DFT results

| formula | case | theory | remark | result |
|---|---|---|---|---|
| polar orthorhombic (Pca21) ZrO2 with Er on 6.25% of the cation sites and compensating vacancies on 1.56% of the O sites | (111) film at 0% biaxial strain, one quasi-random Zr30Er2O63 cell | HSE06 on r2SCAN+rVV10 geometries | not checked against measurements; 4f levels left out | theoretical band gap (counting any defect levels) 4.83 eV |
| 3-layer stack of InSe in AbbA CaaC AccA stacking | sites lettered from the bottom, anions in capitals | HSE06 on r2SCAN+rVV10 geometries | not checked against measurements | theoretical band gap 1.65 eV |
| antipolar Pbca phase of HfO2 with Sm substituted on 6.25% of the cation sites and 1.56% of the O sites vacant for charge compensation | stress-free, one quasi-random Hf30Sm2O63 cell | HSE06 on r2SCAN+rVV10 geometries | not checked against measurements; 4f levels left out | theoretical band gap (counting any defect levels) 5.61 eV |
| polar orthorhombic (Pca21) ZrO2 with Ca on 3.12% of the cation sites and compensating vacancies on 1.56% of the O sites | (001) film at -3% biaxial strain, one quasi-random Zr31CaO63 cell | HSE06 on r2SCAN+rVV10 geometries | not checked against measurements | theoretical band gap (counting any defect levels) 5.07 eV |
| zirconium-doped wurtzite GaN (12.5% of the cation sites) with 4.17% compensating cation vacancies | stress-free, one quasi-random Ga40Zr6N48 cell | r2SCAN | the same calculation in HSE06 missed its lab check | theoretical band gap (counting any defect levels) 1.95 eV |
| wurtzite AlN with Mg on 8.33% of the cation sites and V on 4.17% of the cation sites | stress-free, one quasi-random Al42Mg4V2N48 cell | HSE06 | this method missed its lab check | theoretical band gap (counting any defect levels) 2.98 eV |
| nonpolar orthorhombic Pbcn polymorph of Hf0.5Zr0.5O2 at cation fractions of 12.5% Ga and 12.5% Nb | stress-free, one quasi-random Hf12Zr12Ga4Nb4O64 cell | HSE06 on r2SCAN+rVV10 geometries | not checked against measurements | theoretical band gap (counting any defect levels) 4.82 eV |
| anatase TiO2:La,Cl (1 La replacing Ti, 1 Cl replacing O, 8-formula-unit cell) | lowest arrangement found, stress-free, space group Cm | HSE06 on r2SCAN+rVV10 geometries | not checked against measurements; the anatase cell is partly reconstructed; its symmetry isn't settled | theoretical band gap 3.94 eV |
| 180° ferroelectric domain wall lying in the (21-30) plane of wurtzite LiI | an IDB* with a kink every 2½ cells, whose step moves those kinks, at +3% biaxial strain across the polar axis | r2SCAN+rVV10 | not checked against measurements; small changes of the gap are unreliable | theoretical band gap (of a single domain, on the supercell's k-mesh) 4.79 eV; theoretical band gap (with the walls, on the supercell's k-mesh) 4.77 eV; valence band edge relative to a single domain's 0.02 eV; conduction band edge relative to a single domain's 0.00 eV |
| wurtzite-structure ZnO containing 25 at.% lithium and 25 at.% boron relative to total cations | stress-free, one quasi-random Zn24Li12B12O48 cell | PBEsol | the same calculation in HSE06 missed its lab check | theoretical band gap (counting any defect levels) 1.88 eV |
| wurtzite-phase ZnO in which selenium occupies 4.17% of the anion positions | stress-free, Zn48O46Se2 cell | LDA | the same calculation in HSE06 missed its lab check | theoretical band gap (counting any defect levels) 0.71 eV |
| Pca21-phase HfO2 with aluminum on 6.25% of its cation sites, 1.56% of its O sites vacant to compensate and a further 1.56% vacant without compensation | stress-free, one quasi-random Hf30Al2O62 cell, uniform polarization reversal with the polar and spacer layers swapping roles | HSE06 on r2SCAN+rVV10 geometries | - | theoretical band gap (at the transition state) 2.29 eV |
| 5-layer stack of WSe2 in AbA BcB CbC AcA CaC stacking | sites lettered from the bottom, anions in capitals | HSE06 on r2SCAN+rVV10 geometries | not checked against measurements | theoretical band gap 1.62 eV |
| perovskite CaTiO3:Sc,Nb (1 Sc_Ti + 1 Nb_Ti per 8 f.u.) | lowest arrangement found, stress-free, space group P1 | PBEsol | not checked against measurements | theoretical band gap 2.31 eV |
| the 180° domain wall on (010) in polar orthorhombic (Pca21) Hf0.5Zr0.5O2 | with the tetragonal pattern reversed and the polar layers in register, which is locally Pbca, cations ordered in planes that alternate along b | r2SCAN+rVV10 | not checked against measurements | theoretical band gap (of a single domain, on the supercell's k-mesh) 4.56 eV; theoretical band gap (with the walls, on the supercell's k-mesh) 4.52 eV; valence band edge relative to a single domain's -0.01 eV; conduction band edge relative to a single domain's -0.04 eV |
| wurtzite-type AlN doped with zinc on 8.33% of the cation sites and oxygen on 8.33% of the anion sites | stress-free, one quasi-random Al44Zn4N44O4 cell | HSE06 on r2SCAN+rVV10 geometries | this method missed its lab check | theoretical band gap (counting any defect levels) 4.88 eV |